Simulation summary

According to r2SCAN+U, monoclinic CuCoTeO6 (space group Pc, monoclinic) has a Weiss temperature of -55 K.